DFT results

## half-Heusler ScNiSb (F-43m)
r²SCAN+rVV10 results
density: 6.74 g cm⁻³
decomposition energy (negative if stable): -240 meV/atom
cohesive energy E_c: 4.97 eV atom⁻¹

## monoclinic Pa3LiO8 (C2, No. 5)
DFT-r2SCAN results
density: 8.88 g cm⁻³
decomposition energy (negative if stable): 5 meV/atom
cohesive energy E_c: 7.31 eV atom⁻¹